DFT results

We ran HSE06 (partly with r²SCAN force constants) + T-matrix and Boltzmann transport on cobalt at the silicon position in 4H-silicon carbide (4H phase, 1×10²⁰ cm⁻³ defects on Si h sites, charge state +1, without free-carrier scattering, orientationally averaged) (remark: the same calculation in r2SCAN missed its lab check on dopants that give free carriers; the defect's scattering is probably a little low; from a small supercell, whose images affect the defect strongly) and found that its LTC at 300 K with the defect modelled solely by changes in interatomic force constants is 380 W m-1 K-1.